## CsRbNa2Ti2O6 (Amm2)
DFT (r2SCAN) results
highest phonon frequency at q = 0 for the cell used in the calculation: 809.6 cm⁻¹

## Sc2Br4ICl (Cm)
HSE06+D3 results
highest phonon frequency at q = 0 for the cell used in the calculation: 313.9 cm⁻¹
ScBr2I–ScBr2Cl mixing energy (C2/m endmembers as reference): 3.305 meV atom⁻¹

## Mg2Cu3PtZn6 (Imm2)
SevenNet-l3i5 (machine-learned potential) results
highest phonon frequency at q = 0 for the cell used in the calculation: 276.9 cm⁻¹
MgPt2Zn3–MgCu2Zn3 mixing energy (P6/mmm endmembers as reference): -12.20 meV atom⁻¹

## BaAlInO4 (P63)
DFT-PBEsol results
highest phonon frequency at q = 0 for the cell used in the calculation: 910.1 cm⁻¹